Relaxed structures from a DFT study of randomly placed Sb atoms on Al sites in RuAl (Pm-3m); 6.1 per 100 lattice sites, or 12% of the Al sites

They can include metastable forms, forms that only their symmetry keeps from distorting, and reference structures, such as a clean host or a free molecule. Many lattices were held, and may come from another functional. Learned potentials proposed many of the starting structures, and made any amorphous part.

A periodic cell (93 Al, 106 Ru and 13 Sb atoms), relaxed in PBEsol with the lattice free:
212
Lattice="-0.0028 -12.015 6.0073 3.0046 -6.01 -12.0205 15.0337 3.0084 3.006" pbc="T T T"
Sb 4.495 -7.517 -10.514
Al 10.523 -4.519 -10.491
Ru 2.972 -9.021 -9.002
Ru 6.001 -9.007 -8.984
Ru 2.987 -6.019 -8.985
Ru 6.001 -6.017 -8.981
Ru 9.044 -6.017 -8.988
Ru 12.029 -6.019 -9.01
Al 7.524 -4.517 -7.559
Sb 4.483 -13.505 -7.503
Al 4.47 -10.446 -7.497
Al 10.554 -10.439 -7.505
Al 7.519 -7.513 -7.502
Al 10.557 -7.515 -7.512
Al 13.538 -7.51 -7.519
Al 16.464 -4.57 -7.512
Al 4.479 -4.524 -7.503
Al 10.556 -4.522 -7.513
Al 13.534 -4.523 -7.514
Al 7.524 -10.49 -7.439
Al 4.471 -7.527 -7.441
Ru 2.987 -15.019 -6.004
Ru 6.008 -15.04 -6.009
Ru 2.982 -11.993 -5.995
Ru 5.996 -11.983 -5.998
Ru 9.028 -11.985 -5.998
Ru 12.048 -11.992 -5.997
Ru 2.97 -9.015 -5.989
Ru 5.996 -9.008 -6.006
Ru 9.036 -8.99 -6.01
Ru 12.053 -8.994 -6.006
Ru 15.029 -8.996 -6.022
Ru 18 -8.993 -6.006
Ru 2.982 -6.018 -6.002
Ru 5.985 -6.028 -6.029
Ru 9.05 -6.03 -6.031
Ru 12.041 -6.022 -6.016
Ru 15.024 -6.02 -6.003
Ru 3.001 -3.006 -6.023
Ru 5.987 -3.018 -6.026
Ru 9.037 -3.019 -6.018
Ru 12.05 -3.027 -6.013
Ru 15.017 -3.024 -5.99
Al 10.543 -10.486 -4.559
Al 10.602 -1.513 -4.575
Al 7.515 -16.596 -4.481
Al 4.548 -16.481 -4.491
Sb 7.506 -13.522 -4.495
Al 13.543 -13.512 -4.51
Al 4.489 -10.497 -4.499
Al 13.542 -10.486 -4.511
Al 16.462 -10.489 -4.496
Al 7.515 -10.434 -4.494
Al 7.506 -7.563 -4.518
Al 4.489 -7.514 -4.507
Al 10.543 -7.506 -4.514
Al 13.546 -7.498 -4.516
Al 16.513 -7.505 -4.496
Sb 7.508 -4.583 -4.523
Al 1.49 -4.503 -4.51
Al 4.436 -4.518 -4.513
Al 10.594 -4.526 -4.517
Al 13.538 -4.531 -4.509
Al 16.518 -4.516 -4.496
Al 13.548 -1.52 -4.506
Al 4.439 -13.512 -4.442
Al 10.584 -13.506 -4.434
Al 16.516 -1.501 -4.437
Ru 2.99 -15.02 -2.982
Ru 5.994 -15.033 -2.982
Ru 9.033 -15.035 -2.994
Ru 12.041 -15.035 -3.006
Ru 15.018 -15.025 -3.015
Ru 2.991 -12.004 -2.999
Ru 5.993 -11.994 -3.005
Ru 9.028 -12.001 -3.008
Ru 12.058 -12.001 -3.015
Ru 15.015 -12.004 -3.01
Ru 2.984 -9.007 -3.018
Ru 5.996 -9.003 -3.008
Ru 9.029 -8.987 -3.014
Ru 12.054 -8.981 -3.022
Ru 15.023 -8.985 -3.003
Ru 2.977 -6.016 -3.015
Ru 5.996 -6.029 -2.996
Ru 9.041 -6.027 -3.004
Ru 12.048 -6.018 -3.011
Ru 15.03 -6.005 -2.999
Ru 3 -3.011 -3.004
Ru 6.002 -3.011 -3.006
Ru 9.025 -3.025 -3.018
Ru 12.055 -3.028 -3.017
Ru 15.029 -3.022 -3.003
Al 1.479 -10.515 -1.571
Al 4.489 -7.514 -1.57
Al 4.496 -4.516 -1.571
Al 1.489 -1.506 -1.578
Al 10.551 -13.571 -1.512
Al 4.495 -13.512 -1.515
Al 7.515 -13.521 -1.513
Al 13.48 -13.526 -1.504
Sb 16.511 -13.519 -1.489
Al 4.483 -10.499 -1.523
Al 7.472 -10.504 -1.524
Sb 10.554 -10.49 -1.513
Al 13.589 -10.496 -1.503
Al 16.52 -10.45 -1.493
Al 1.478 -7.51 -1.523
Al 7.526 -7.511 -1.518
Al 10.546 -7.455 -1.494
Al 13.538 -7.495 -1.501
Al 16.514 -7.5 -1.49
Al 10.546 -4.572 -1.498
Al 1.481 -4.507 -1.528
Al 7.529 -4.513 -1.461
Al 13.533 -4.512 -1.505
Al 16.522 -4.501 -1.502
Sb 10.545 -1.561 -1.495
Al 4.509 -1.5 -1.496
Al 7.471 -1.494 -1.451
Al 13.595 -1.51 -1.508
Ru 2.996 -12.025 -0.03
Ru 5.993 -12.01 -0.041
Ru 9.031 -12.011 -0.017
Ru 12.057 -12.015 0.002
Ru 15.018 -12.005 0.016
Ru 2.982 -9.015 -0.035
Ru 6.017 -9.016 -0.035
Ru 9.023 -8.997 -0.007
Ru 12.054 -8.979 0.006
Ru 15.021 -9.002 0.003
Ru 2.988 -6.002 -0.024
Ru 6.012 -6.004 -0.02
Ru 9.032 -6.002 -0.008
Ru 12.047 -6.002 0.006
Ru 15.023 -5.993 -0.012
Ru 2.983 -3 -0.039
Ru 6.029 -2.997 -0.019
Ru 9.016 -3.011 0.014
Ru 12.055 -3.025 0.015
Ru 15.03 -3.01 -0.006
Ru 3.012 -0.008 -0.004
Ru 6.017 0.004 0.014
Ru 9.028 0.001 0.021
Ru 12.047 -0.003 0.011
Ru 15.018 -0.007 0.003
Al 7.566 -7.485 1.435
Al 1.421 -7.445 1.436
Al 1.493 -13.579 1.495
Al 4.439 -13.526 1.491
Sb 7.496 -13.472 1.487
Al 4.554 -10.586 1.474
Sb 1.484 -10.528 1.494
Al 7.509 -10.454 1.475
Al 10.547 -10.503 1.483
Al 13.532 -10.503 1.493
Al 16.523 -10.509 1.499
Sb 4.505 -7.561 1.483
Al 10.534 -7.49 1.493
Al 13.544 -7.482 1.496
Al 1.422 -4.552 1.492
Al 7.575 -4.501 1.506
Al 10.535 -4.501 1.494
Al 13.533 -4.503 1.5
Sb 4.508 -4.43 1.488
Al 7.519 -1.504 1.516
Al 13.528 -1.512 1.499
Al 4.569 -1.44 1.514
Al 13.526 1.495 1.515
Al 10.532 -1.512 1.558
Al 10.532 1.486 1.566
Ru 3.013 -12.02 3.009
Ru 5.993 -12.013 3.009
Ru 9.035 -12.006 2.997
Ru 12.048 -12.017 2.993
Ru 15.021 -12.009 2.992
Ru 3.001 -9.027 3.022
Ru 6.018 -9.028 3.012
Ru 9.019 -9.002 2.976
Ru 12.05 -8.989 2.974
Ru 15.018 -9.015 2.984
Ru 3.002 -5.984 3.008
Ru 6.016 -5.984 3.006
Ru 9.038 -5.989 2.999
Ru 12.031 -5.983 2.985
Ru 15.012 -5.996 2.988
Ru 6.032 -2.988 3.028
Ru 9.036 -2.998 3.004
Ru 12.028 -3.009 3.004
Ru 15.004 -2.993 2.976
Ru 12.026 -0.015 2.999
Ru 15.018 -0.007 2.985
Ru 15.01 2.998 2.999
Al 7.475 -10.58 4.515
Al 4.509 -10.522 4.522
Al 13.584 -10.51 4.502
Sb 10.544 -10.445 4.514
Al 4.517 -7.498 4.526
Sb 7.538 -7.499 4.52
Al 13.466 -7.496 4.496
Al 10.591 -7.435 4.507
Al 10.534 -4.491 4.505
Al 13.516 -4.493 4.499
Al 13.513 -1.498 4.495
Al 1.479 -10.587 4.56
Ru 6.022 -9.032 6.028
Ru 9.018 -9.009 6.046
Ru 12.044 -9.001 6.036
Ru 15.005 -9.014 6.013
Ru 12.025 -5.978 6.015
Ru 15.007 -5.994 6.006
Al 13.517 -7.485 7.466

A periodic cell (93 Al, 106 Ru and 13 Sb atoms), relaxed in PBEsol with the lattice free:
212
Lattice="-3.0084 6.0132 -12.0128 3.0087 -12.0244 -6.0055 -15.0348 -3.0036 -0.0004" pbc="T T T"
Al -13.561 -7.519 -16.553
Al -10.557 -7.516 -16.501
Al -7.519 -7.456 -16.537
Al -4.475 -7.518 -16.492
Al -4.474 -4.57 -16.463
Al -7.518 -4.518 -16.467
Al -1.479 -4.523 -16.515
Ru -12.041 -9.028 -15.014
Ru -9.045 -9.022 -15.006
Ru -15.052 -6.001 -15.019
Ru -12.051 -5.987 -15.032
Ru -9.039 -5.996 -15.023
Ru -5.994 -6.007 -15.011
Ru -2.973 -6.021 -15.011
Ru -0.01 -6.03 -15.014
Ru -15.055 -2.99 -15.033
Ru -12.054 -3.001 -15.037
Ru -9.025 -3.009 -15.034
Ru -5.998 -3.01 -15.028
Ru -2.977 -3.008 -15.012
Al -10.547 -7.495 -13.566
Al -13.539 -10.581 -13.522
Al -10.537 -10.535 -13.511
Sb -13.548 -7.505 -13.508
Sb -7.515 -7.502 -13.502
Al -4.437 -7.5 -13.5
Al -1.495 -7.519 -13.499
Al -4.488 -4.563 -13.503
Al -10.541 -4.542 -13.52
Al -7.514 -4.454 -13.516
Al -1.543 -4.52 -13.498
Al -13.561 -4.438 -13.522
Al -13.613 -1.56 -13.519
Al -7.508 -1.571 -13.513
Al -16.531 -1.492 -13.503
Sb -10.538 -1.518 -13.516
Al -1.445 -1.489 -13.501
Sb -7.508 1.514 -13.506
Al -4.429 1.562 -13.495
Sb -4.488 -1.51 -13.441
Ru -12.034 -9.041 -12.012
Ru -9.037 -9.034 -12.011
Ru -6 -9.019 -12.005
Ru -3.001 -9.011 -12.015
Ru 0.013 -9.014 -12.017
Ru -15.052 -5.993 -11.989
Ru -12.049 -5.969 -12
Ru -9.026 -5.973 -12.002
Ru -6 -5.988 -11.996
Ru -2.989 -6.009 -11.989
Ru -0.006 -6.03 -12.002
Ru -15.055 -3 -11.98
Ru -12.054 -3.01 -11.996
Ru -9.014 -3.015 -11.991
Ru -6.011 -3.029 -11.974
Ru -2.976 -3.022 -11.979
Ru -15.056 -0.009 -11.997
Ru -12.05 -0.013 -11.996
Ru -9.01 -0.016 -11.989
Ru -6.013 0.002 -11.975
Ru -2.981 0.018 -11.979
Ru -15.064 3.016 -12.003
Ru -12.048 3.024 -11.997
Ru -9.016 3.025 -11.994
Ru -5.982 3.014 -11.992
Ru -2.99 3.007 -11.988
Ru -3.004 5.996 -12.004
Al -7.524 -10.534 -10.574
Al -4.504 -10.526 -10.58
Al -10.535 -10.589 -10.51
Al -13.521 -10.52 -10.519
Al -13.592 -7.504 -10.452
Sb -10.546 -7.494 -10.511
Al -7.473 -7.491 -10.464
Al -4.503 -7.496 -10.523
Al -1.494 -7.512 -10.515
Al -13.555 -4.497 -10.491
Al -7.517 -4.512 -10.483
Al -4.493 -4.504 -10.494
Al -1.485 -4.521 -10.491
Al -10.535 -4.433 -10.48
Al -13.55 -1.513 -10.496
Al -7.508 -1.517 -10.487
Al -1.508 -1.495 -10.485
Al -16.546 1.497 -10.499
Al -13.61 1.493 -10.454
Sb -10.528 1.498 -10.488
Al -4.498 1.504 -10.489
Al -1.503 1.509 -10.483
Al -4.49 4.495 -10.495
Al -10.531 -1.576 -10.426
Al -4.493 -1.51 -10.432
Al -7.444 1.515 -10.428
Ru -12.031 -12.028 -9.022
Ru -9.046 -12.049 -9.036
Ru -6.025 -12.043 -9.036
Ru -12.038 -9.023 -9.007
Ru -9.038 -9.009 -9.023
Ru -6.019 -9.007 -9.03
Ru -3.002 -9.005 -9.028
Ru 0.037 -9.005 -9.033
Ru -12.045 -5.982 -8.993
Ru -9.03 -5.991 -8.996
Ru -6.004 -5.997 -9.011
Ru -3.005 -6.003 -9.023
Ru 0.018 -6.018 -9.015
Ru -15.041 -3.003 -8.998
Ru -12.059 -3.008 -8.982
Ru -9.004 -3.009 -8.982
Ru -6.017 -3.014 -9.004
Ru -2.985 -3.016 -9.004
Ru -0.008 -2.989 -8.998
Ru -15.044 -0.014 -9
Ru -12.051 -0.02 -8.994
Ru -9.003 -0.017 -8.992
Ru -6.004 -0.006 -8.99
Ru -2.995 0.011 -8.997
Ru -8.998 3.013 -8.998
Ru -5.988 3.012 -8.988
Ru -3.011 3 -9.001
Al -1.486 -7.455 -7.581
Al -4.497 -1.51 -7.565
Al -10.539 -13.53 -7.512
Al -13.518 -10.52 -7.514
Al -10.595 -10.529 -7.51
Sb -7.597 -10.525 -7.509
Sb -4.522 -10.531 -7.517
Sb -1.418 -10.521 -7.519
Al 1.595 -10.534 -7.513
Al -13.522 -7.501 -7.526
Al -10.537 -7.5 -7.459
Al -7.527 -7.451 -7.512
Al -4.514 -7.447 -7.519
Al -13.548 -4.498 -7.5
Al -10.536 -4.498 -7.505
Al -7.518 -4.514 -7.506
Al -4.51 -4.503 -7.526
Al -1.484 -4.518 -7.53
Al -13.55 -1.504 -7.501
Al -10.531 -1.511 -7.502
Al -7.508 -1.509 -7.505
Al -1.498 -1.5 -7.514
Al -10.524 1.437 -7.454
Al -7.511 1.509 -7.505
Al -4.503 1.509 -7.506
Al -1.499 1.51 -7.511
Ru -12.03 -12.025 -6.006
Ru -9.054 -12.041 -5.986
Ru -6.036 -12.041 -5.996
Ru -2.991 -12.033 -5.999
Ru 0.047 -12.041 -5.989
Ru -12.032 -9.001 -6.019
Ru -9.057 -9.001 -5.998
Ru -6.019 -9.005 -6.005
Ru -3.012 -9.017 -6.009
Ru 0.054 -9.022 -6.006
Ru -12.044 -6 -6.017
Ru -9.038 -5.997 -6.012
Ru -6.023 -6.004 -6.02
Ru -3.001 -5.998 -6.031
Ru 0.035 -5.987 -6.033
Ru -15.037 -3 -6.021
Ru -12.046 -3.001 -6.019
Ru -9.03 -3.01 -6.026
Ru -6.024 -3.014 -6.03
Ru -2.98 -3.017 -6.041
Ru 0.014 -3.009 -6.033
Ru -15.042 -0.003 -6.015
Ru -12.047 -0.018 -6.013
Ru -9.017 -0.012 -6.016
Ru -6.011 0.006 -6.029
Ru -2.98 0.012 -6.029
Al -7.537 -7.507 -4.573
Sb -1.472 -7.502 -4.565
Al -4.506 -4.551 -4.586
Al -10.546 -4.497 -4.574
Al -4.495 1.559 -4.574
Al -10.551 -10.513 -4.514
Al -7.537 -10.508 -4.465
Al -13.527 -7.502 -4.527
Al -10.552 -7.501 -4.511
Al -4.562 -7.5 -4.508
Al 1.572 -7.495 -4.514
Al -13.539 -4.506 -4.523
Al -7.528 -4.506 -4.529
Al -1.478 -4.451 -4.525
Al -13.558 -1.51 -4.527
Al -10.546 -1.512 -4.537
Al -7.571 -1.512 -4.548
Sb -4.486 -1.511 -4.54
Al -1.419 -1.511 -4.532
Al -1.488 1.505 -4.521
Ru -12.052 -6.01 -3.025
Ru -9.036 -6.011 -3.031
Ru -6.018 -6.004 -3.019
Ru -2.992 -6.005 -3.011
Ru 0.021 -5.995 -3.001
Ru -15.027 -3.007 -3.019
Ru -12.06 -2.995 -3.029
Ru -9.037 -2.992 -3.036
Ru -6.021 -2.997 -3.025
Ru -2.971 -3.008 -3.01
Ru 0.023 -3.008 -3.014
Ru -6.014 -0.011 -3.023
Ru -2.956 -0.013 -3.025
Al -7.535 -4.451 -1.557
Al -13.59 -4.509 -1.502
Sb -10.553 -4.506 -1.511
Al -7.529 -1.559 -1.508
Al -10.556 -1.507 -1.513
Al -4.477 -1.503 -1.45
Al -1.472 -1.512 -1.5

A periodic cell (93 Al, 106 Ru and 13 Sb atoms), relaxed in PBEsol with the lattice free:
212
Lattice="0.0003 -6.007 12.004 -9.0244 9.0257 6.0094 -12.035 -9.0255 -3.0087" pbc="T T T"
Al -13.507 -7.542 -1.564
Al -10.556 -7.509 -1.462
Ru -12.006 -9.023 -0.013
Ru -15.054 -5.994 -0.009
Ru -11.996 -5.977 -0.007
Ru -9.038 -6.01 0.016
Ru -9.06 -3.011 0.035
Ru -6.031 -3.021 0.017
Al -1.474 -1.518 1.449
Al -10.456 -7.523 1.52
Sb -13.465 -7.441 1.512
Al -10.541 -4.499 1.532
Al -7.561 -4.533 1.513
Al -16.554 -4.437 1.508
Al -13.529 -1.506 1.498
Al -10.535 -1.488 1.518
Al -4.523 -1.508 1.501
Al -4.513 -4.544 1.563
Al -13.53 -4.425 1.569
Al -7.569 -1.499 1.561
Ru -12.011 -9.015 3.03
Ru -9.027 -9.039 3.014
Ru -15.044 -5.988 3.034
Ru -12.005 -5.98 3.047
Ru -9.04 -6.006 3.019
Ru -6.046 -6.037 2.99
Ru -18.044 -3.014 3.012
Ru -15.038 -2.994 3.017
Ru -12.025 -2.985 3.026
Ru -9.049 -3.011 3.011
Ru -6.065 -3.033 2.976
Ru -2.996 -3.019 2.979
Ru -21.032 -0.002 3.009
Ru -18.035 -0.032 3.002
Ru -15.028 -0.025 2.993
Ru -12.039 -0.013 3.005
Ru -9.042 0.011 3.01
Ru -6.04 0.014 2.982
Ru -3.006 0.016 3.008
Ru -9.012 2.994 3.022
Ru -6.05 3.037 2.987
Al -4.537 -4.579 4.421
Al -10.512 -10.532 4.505
Al -10.515 -7.506 4.514
Al -7.537 -7.524 4.484
Al -16.545 -4.491 4.521
Al -13.53 -4.482 4.522
Al -10.525 -4.484 4.523
Al -7.546 -4.513 4.494
Al -16.533 -1.568 4.518
Sb -4.589 -1.564 4.499
Sb -1.422 -1.559 4.499
Al -19.534 -1.521 4.497
Al -13.534 -1.505 4.514
Al -10.533 -1.49 4.51
Al -7.609 -1.494 4.498
Al -13.488 1.415 4.523
Sb -16.542 1.487 4.51
Al -10.529 1.489 4.517
Al -7.585 1.5 4.523
Sb -4.589 1.577 4.52
Sb -13.542 4.43 4.521
Al -7.514 4.511 4.519
Al -13.526 -10.514 4.564
Al -13.532 -7.494 4.575
Al -10.46 4.491 4.574
Ru -12.016 -12.013 5.995
Ru -15.044 -8.998 6.01
Ru -12.021 -8.995 5.99
Ru -9.021 -9.022 5.978
Ru -15.041 -5.987 6.01
Ru -12.031 -5.991 6.005
Ru -9.042 -6.004 5.987
Ru -6.046 -6.011 5.977
Ru -18.039 -3.012 6.01
Ru -15.03 -3.005 6.021
Ru -12.037 -2.993 6.01
Ru -9.044 -2.995 6.004
Ru -6.077 -3.014 6.014
Ru -2.997 -3.006 6.006
Ru -18.05 -0.022 6.012
Ru -15.032 -0.024 6.031
Ru -12.023 -0.018 6.028
Ru -9.038 -0.003 6.025
Ru -6.047 0.003 6.034
Ru -3.008 0.01 6.013
Ru -15.054 2.986 6.048
Ru -12.012 2.972 6.033
Ru -9.014 2.991 6.023
Ru -6.039 3.039 6.049
Ru -12.025 5.991 6.023
Ru -9 5.999 6.025
Al -13.529 -10.498 7.441
Al -4.585 -7.576 7.409
Al -7.544 -7.515 7.42
Al -10.532 -10.46 7.465
Al -16.552 -7.502 7.482
Al -13.534 -7.498 7.491
Al -10.527 -7.498 7.475
Al -16.544 -4.504 7.499
Al -13.535 -4.506 7.5
Al -10.543 -4.491 7.491
Al -7.61 -4.507 7.498
Sb -4.528 -4.503 7.497
Al -1.42 -4.446 7.501
Al -19.481 -1.517 7.516
Al -16.544 -1.51 7.512
Al -13.532 -1.512 7.516
Al -10.533 -1.505 7.514
Al -7.55 -1.504 7.521
Al -13.536 1.489 7.52
Al -10.515 1.489 7.521
Al -7.53 1.511 7.526
Al -10.502 4.483 7.514
Al -7.511 4.514 7.515
Al -4.526 -1.442 7.585
Al -16.569 1.483 7.575
Al -4.524 1.526 7.586
Ru -12.016 -11.998 8.99
Ru -9.013 -12.007 8.981
Ru -15.056 -8.987 8.973
Ru -12.024 -8.988 8.975
Ru -9.039 -9.02 8.959
Ru -6.021 -9.025 8.99
Ru -18.03 -6.013 8.985
Ru -15.047 -6.007 8.982
Ru -12.035 -5.997 8.98
Ru -9.059 -5.995 8.98
Ru -6.045 -6.012 8.993
Ru -2.985 -5.987 9.002
Ru -21.011 -3.02 9.02
Ru -18.025 -3.012 9.007
Ru -15.042 -3.016 8.994
Ru -12.046 -3.015 8.996
Ru -9.045 -3.003 9.002
Ru -6.042 -2.991 9.003
Ru -3.003 -2.993 9.011
Ru -15.039 -0.013 8.999
Ru -12.045 -0.007 8.998
Ru -9.018 -0.001 9.002
Ru -6.038 0.013 9.017
Ru -12.023 2.988 8.996
Ru -9.001 3.009 9.005
Ru -6.014 3.025 9.014
Ru -8.985 5.991 8.987
Al -10.536 -1.508 10.436
Al -10.517 1.501 10.431
Sb -13.533 -10.476 10.492
Al -10.47 -10.493 10.486
Al -7.585 -10.52 10.513
Al -16.54 -7.519 10.484
Al -13.536 -7.453 10.486
Al -10.595 -7.5 10.497
Sb -7.608 -7.514 10.508
Sb -4.467 -7.456 10.521
Al -19.518 -4.521 10.453
Al -16.535 -4.523 10.49
Al -13.55 -4.527 10.483
Al -10.544 -4.512 10.49
Al -7.531 -4.453 10.491
Al -1.538 -4.485 10.514
Al -16.536 -1.503 10.486
Al -13.548 -1.512 10.481
Al -7.524 -1.498 10.496
Al -4.52 -1.486 10.503
Al -13.556 1.505 10.48
Al -7.507 1.519 10.493
Al -10.508 4.45 10.492
Al -7.492 4.522 10.504
Al -4.532 -4.423 10.567
Ru -15.054 -8.993 12.005
Ru -12.017 -8.994 12.019
Ru -18.028 -6.031 11.984
Ru -15.035 -6.029 11.988
Ru -12.044 -6.005 11.999
Ru -9.054 -5.984 12.013
Ru -6.047 -5.997 12.022
Ru -2.989 -5.984 12.032
Ru -18.024 -2.994 11.979
Ru -15.041 -3.018 11.968
Ru -12.056 -3.033 11.968
Ru -9.021 -3.017 11.975
Ru -6.041 -2.981 12.003
Ru -3.005 -2.97 12.004
Ru -15.063 -0.006 11.965
Ru -12.034 -0.001 11.974
Ru -9.009 0.006 11.979
Ru -6.014 0.024 11.979
Ru -12.043 3.02 11.975
Ru -8.986 3.02 11.98
Al -16.485 -4.526 13.428
Al -4.527 -4.465 13.446
Al -13.595 -1.515 13.412
Al -16.544 -7.517 13.507
Al -10.542 -4.566 13.506
Sb -19.527 -4.505 13.495
Al -13.543 -4.527 13.488
Al -7.548 -4.481 13.504
Sb -10.524 -1.572 13.484
Al -16.546 -1.5 13.472
Al -7.477 -1.477 13.488
Al -4.576 -1.469 13.487
Al -7.452 1.508 13.495
Sb -10.512 1.56 13.479
Ru -15.047 -3.014 14.972
Ru -12.04 -3.041 15.002
Ru -12.032 -0.003 15.001
Ru -9.017 0.001 15.004
Ru -6.011 0.015 15.009
Ru -9.004 3.013 15.016
Al -7.505 1.445 16.516
Al -10.446 1.504 16.585
